First-principles data

## InGaZnO4 (No. 10), pair made of a zinc vacancy and a silicon dopant on a gallium site, Ga and Zn ordered in rows, charge 0, spin 1/2, about C1 symmetry, nucleus: In with 6 O at 2.10 to 2.28 Å, 4.59 Å from the atom with the most spin
r²SCAN on HSE06 geometries results
remark: this charge is never the stable one
NQCC of ¹¹⁵In: 214 MHz
Voronoi spin population of the atom: 0.000 electrons

## cubic In2O3, pair made of a nitrogen dopant on an oxygen site and a germanium dopant on an indium site, charge +3, spin 1/2, on the In site with 6 O at a mean 2.19 Å, about C1 symmetry, nucleus: In with 6 O at 2.11 to 2.30 Å, 3.21 Å from the atom with the most spin
PBEsol on HSE06 geometries results
remark: the isotropic part lacks core polarization
indium-115 isotropic HFC constant: 103 MHz
¹¹⁵In dipolar hyperfine coupling T (A∥ = A_iso + 2T): 8.41 MHz

## a free-standing (100) film of 6 cation layers cut from rutile (P42/mnm) TiO2, at +2% biaxial strain, bare
HSE06 on r²SCAN+rVV10 geometries results
remark: not checked against measurements; these methods wrongly put other TiO2 phases below rutile
energy relative to the bulk rutile (P42/mnm) phase without strain: 239.6 meV per cation
energy of the equally strained crystal that it was cut from relative to the bulk rutile (P42/mnm) phase without strain: 34.4 meV per cation

## the reaction SiF* → F* + Si* on Si-terminated tetragonal WSi2(112)
harmonic transition-state theory on r²SCAN+rVV10//rev-vdW-DF2 results
remark: the same calculation in rev-vdW-DF2 missed its lab check on barriers; the surface itself rearranges
log10 of the forward rate coefficient in s⁻¹ at 200 °C: 3.0
log10 of the forward rate coefficient in s⁻¹ at 300 °C: 4.8
log10 of the forward rate coefficient in s⁻¹ at 400 °C: 6.0
log10 of the reverse reaction rate per site in s⁻¹ at unit coverages and 300 °C: -0.8

## electron-impact ion-pair formation from gas-phase BCl2(O2CH) yielding BCl2⁺ and O2CH⁻
r²SCAN-D4//ωB97X-D3(BJ) results
remark: not checked against measurements
thermodynamic threshold energy at 0 K: 9.38 eV

## cyclo[CH(SiI3)CHCHCHCH] adsorbed on Ni/Si-terminated NiSi(010) (axes b < a < c)
rev-vdW-DF2 results
ΔE_ZPE,ads: 0 eV
net QTAIM charge on the adsorbate: -1.27 e
change in work function due to adsorption of one adsorbate per 1.16 nm²: -0.59 eV
highest unscaled harmonic adsorbate frequency ω_max: 3102 cm^-1

## Zr-doped wurtzite Al0.75Sc0.25N with Zr on 6.25% of cation sites and charge-compensating vacancies on 2.08% of cation sites, (0001) layer biaxially strained by 0%, one Al32Sc12Zr3N48 quasirandom cell, no configurational averaging
LDA results
remark: the same calculation in r2SCAN+rVV10 missed its lab check
thickness-extensional coupling factor squared, k_t²: 24.2 %

## OH-terminated amorphous Al2O3 (7.2 OH nm⁻²), reaction O-H* + MoCl5 → O-MoCl4* + HCl at a full inhibitor layer of aniline (bound by aniline + OH* → C6H6N* + H2O; 4.5 per nm²), 1.11 nm² supercell, gas pressure 10 Pa
transition-state theory on HSE06-D3(BJ)//r²SCAN+rVV10 results
remark: not checked against measurements; from a constrained structure, not a true saddle; its electronic state is in doubt; one patch of a glass that a learned potential made; the final products' energy is unknown; the slab has a lower form; with estimated vibrations
log10 of net reaction events per site per second at 250 °C, disregarding competing reactions: -33.5
log10 of net reaction events per site per second at 400 °C, disregarding competing reactions: -26.6
log10 of net reaction events per site per second at 550 °C, disregarding competing reactions: -22.1